[rev-vdW-DF2] hexagonal TlGaSSe (P63mc, #186): energy of formation = -0.35 eV per atom
[PET-OMat-S (machine-learned potential)] monoclinic Ti-Nb-Al compound Ti3NbAl8 (Cm, #8): energy of formation = -0.42 eV per atom
[HISS] monoclinic C8H7NS2 (P21, #4): calculated smallest direct gap = 2.857 eV
[mBJ] tetragonal calcium tin oxide CaSnO3 (P4/mbm, #127), using the CaZrO3 cell parameters: onset of strong absorption (10 per μm) = 4.903 eV, reflectance at 589 nm = 8.757 %, refractive index at 589 nm = 1.841, extinction coefficient at 589 nm = 0.000, refractive index at 193 nm = 2.184, extinction coefficient at 193 nm = 0.321
[SevenNet-l3i5 (machine-learned potential)] monoclinic Nb-Fe-Ni compound Nb2Fe3Ni4 (C2/m, #12): volume = 12.5 Å³ per atom
[r2SCAN] monoclinic ordered Zr0.25Ti0.75O2 (Pm, #6), uniaxial strain ε = -1.2% along [010]: volume = 12.0 Å³ per atom
[PBEsol] PbCuF4 (C2/m): mean electron mass = 1.91 electron masses
[revM11] monoclinic magnesium zinc mercury telluride MgZn3Hg2Te6 (C2, #5): calculated band gap = 5.54 eV
[LAK] orthorhombic calcium rhodium selenide CaRhSe3 (Cmcm, #63): density of states within about 0.2 eV of the Fermi level = 0.471 states/eV per atom
[PET-MAD-S 1.6 (machine-learned potential)] Pt3Ag5 (R-3m) (remark: without LO-TO splitting): top optical phonon = 193 cm⁻¹
[r2SCAN] trigonal magnesium lead zinc selenide MgPbZnSe3 (P3m1, #156): volume = 22.7 Å³ per atom
[r2SCAN] trigonal lanthanum yttrium scandium oxide La3YSc2O9 (P3m1, #156), using the La3YLu2O9 cell parameters: calculated band gap = 3.74 eV